bare monoclinic ZrO2(001), ordered monolayer of the amine C10H6F17N (R-NH2 → RNH2*, R = 1H,1H,2H,2H-perfluorodecyl), 3.73 molecules per nm², 1 per cell / rev-vdW-DF2 (remark: this kind of calculation missed its lab check; such changes were mostly too negative; the surface may rebuild to a lower form) / change in work function after coating, taken as the vacuum-level step with band bending neglected -1.41 eV
(111) face of bare iridium, ordered monolayer of the carboxylic acid C7HF5O2 (R-COOH → RCOO* + ½ H2, R = pentafluorophenyl), 3.14 molecules per square nanometre, with 2 in the computational cell / optB88-vdW on rev-vdW-DF2 geometries (remark: this kind of calculation missed its lab check; such changes were mostly too negative; noisy by about 0.05 eV) / work function shift relative to the uncoated surface -0.29 eV
(111) face of bare aluminum, ordered monolayer of the thiol C2H6S (R-SH → RS* + ½ H2, R = ethyl), 4.84 molecules per square nanometre, with 1 in the computational cell / r2SCAN+rVV10 on rev-vdW-DF2 geometries (remark: this kind of calculation missed its lab check; such changes were mostly too negative; a thicker slab binds a little more weakly) / work function shift relative to the uncoated surface -1.04 eV
(0001) face of bare ruthenium, ordered monolayer of the carboxylic acid C19H38O2 (R-COOH → RCOO* + ½ H2, R = octadecyl), 4.54 molecules per square nanometre, with 2 in the computational cell / rev-vdW-DF2 (remark: this kind of calculation missed its lab check; such changes were mostly too negative) / work function shift relative to the uncoated surface -1.65 eV
bare (010) facet of the β polymorph of Ga$_{2}$O$_{3}$, ordered monolayer of the sulfonic acid C8H18O3S (R-SO3H → RSO3* + H*, R = octyl, H* on a surface anion), 1.46 molecules per square nanometre, with 1 in the computational cell / optB88-vdW on rev-vdW-DF2 geometries (remark: this kind of calculation missed its lab check; such changes were mostly too negative) / change in work function after coating, taken as the vacuum-level step with band bending neglected -0.75 eV
(111) face of bare nickel, ordered monolayer of the alcohol C4H10O (R-OH → RO* + ½ H2, R = butyl), 4.81 molecules per square nanometre, with 1 in the computational cell / r2SCAN+rVV10 on rev-vdW-DF2 geometries (remark: this kind of calculation missed its lab check; such changes were mostly too negative) / work function shift relative to the uncoated surface -1.92 eV
bare tetragonal SrTiO3(001), TiO2-ended, ordered monolayer of the alcohol C12H26O (R-OH → RO* + H*, R = dodecyl, H* on a surface anion), 3.3 molecules per nm², 1 per cell / BEEF-vdW on rev-vdW-DF2 geometries (remark: this kind of calculation missed its lab check; such changes were mostly too negative) / change in work function after coating, taken as the vacuum-level step with band bending neglected -0.59 eV
clean AlN(10$\bar{1}$0) surface, ordered monolayer of the thiol C6HF5S (R-SH → RS* + H*, R = pentafluorophenyl, H* on a surface anion), 2.59 molecules per square nanometre, with 2 in the computational cell / optB88-vdW on rev-vdW-DF2 geometries (remark: this kind of calculation missed its lab check; such changes were mostly too negative) / change in work function after coating, taken as the vacuum-level step with band bending neglected 0.47 eV